First-principles data

With r2SCAN, we obtain for Li<sub>2</sub>NpO<sub>4</sub> (Pnma, no. 62) a volume of 11.4 Å³/atom. With r2SCAN, we obtain for Ca2MnRh4P3 (P-4m2) a mean Bader basin volume (Ca) of 12.4 Å³, a mean Bader basin volume (Mn) of 11.9 Å³, a mean Bader basin volume (Rh) of 18.5 Å³ and a mean Bader basin volume (P) of 16.9 Å³. With r2SCAN, we obtain for Ba<sub>2</sub>Sr<sub>3</sub>Al<sub>5</sub>Sn (P-6m2, no. 187) an interband ε2 (0.5 eV) of 14, an interband ε2 (0.75 eV) of 24, an interband ε2 (1 eV) of 36, an interband ε2 (1.25 eV) of 31, an interband ε2 (1.5 eV) of 23 and an interband ε2 (2 eV) of 20. Calculations on Ba<sub>2</sub>YCu<sub>3</sub>O<sub>6</sub>F (Pmmm, no. 47) with r2SCAN yield an electron mass (along a) of 0.52 m_e, an electron mass (along b) of 0.90 m_e and an electron mass (along c) of 9.1 m_e. Calculations on LiSnS<sub>2</sub> (R-3m, no. 166) with r2SCAN yield an interband ε2 (3 eV) of 4.2 and an interband ε2 (5 eV) of 12. With r2SCAN, we obtain for ScFe2 (Fd-3m) a mean Bader basin volume (Sc) of 11.1 Å³ and a mean Bader basin volume (Fe) of 16.2 Å³. Calculations on K<sub>3</sub>PbMn<sub>2</sub>F<sub>9</sub> (P-3m1, no. 164) with r2SCAN+U yield a hole mass (in the ab plane) of 5.0 m_e and a hole mass (along c) of 23 m_e. Calculations on Sr<sub>2</sub>Pt<sub>4</sub>Zn<sub>3</sub>Sb (P-4m2, no. 115) with r2SCAN yield a permittivity at 633 nm (ε1) of -7.7 and a permittivity at 633 nm (ε2) of 17. With r2SCAN, we obtain for LaNiAs<sub>2</sub> (Cmcm, no. 63) a mean Bader charge (La) of 1.60 e, a mean Bader charge (Ni) of -0.10 e and a mean Bader charge (As) of -0.75 e. With r2SCAN, we obtain for Mg<sub>2</sub>PdAl (P6<sub>3</sub>/mmc, no. 194) a mean Bader charge (Mg) of 1.50 e, a mean Bader charge (Pd) of -3.91 e and a mean Bader charge (Al) of 0.92 e. Calculations on Ca<sub>5</sub>CuO<sub>6</sub> (C2/m, no. 12) with r2SCAN yield an electron density of states mass of 16 m_e, an effective density of conduction states at 300 K of 1.6e+21 per cm³, a distance to the next conduction band of its spin of 2.92 eV, a hole mass of 11 m_e, a hole density of states mass of 11 m_e and an effective density of valence states at 300 K of 9.7e+20 per cm³. With r2SCAN, we obtain for Sc2CoAu (P4/mmm) a mean Bader charge (Sc) of 1.53 e, a mean Bader charge (Co) of -1.49 e and a mean Bader charge (Au) of -1.56 e. With r2SCAN, we obtain for BaPd5P2 (Immm) a states at the Fermi level per eV per atom of its element (Ba 5d) of 0.48, a states at the Fermi level per eV per atom of its element (Pd 4d) of 0.50 and a states at the Fermi level per eV per atom of its element (P 3p) of 0.77. With r2SCAN+rVV10, we obtain for K<sub>7</sub>O<sub>2</sub>I<sub>2</sub>Br (I4/mmm, no. 139) a quadrupole coupling size (I) of 15.0 MHz, a highest NQR line (I) of 4.50 MHz, a field gradient Vzz (Br) of -1.45 ×10²¹ V/m², a field gradient's asymmetry (Br) of 0.00, a quadrupole coupling size (Br) of 10.8 MHz and a highest NQR line (Br) of 5.40 MHz. Calculations on monoclinic Tl3Sr2UTe6 (C2/m) with r2SCAN+rVV10 yield a shear modulus of 15.9 GPa, a Young's modulus of 40.3 GPa, a Poisson ratio of 0.27, a density of 6.79 g/cm³, a hydrostatic bulk modulus of 28.9 GPa and a universal anisotropy index of 1.6. With r2SCAN shifted to the HSE06 gap, we obtain for Sr5Ru4O15 (P-3c1) a computed onset above band gap of 0.12 eV, an onset of direct absorption at 10 per μm of 2.07 eV, a direct absorption at 589 nm of 17 per μm and an efficiency of an ideal solar cell 0.5 μm thick by direct absorption of 24.3 %.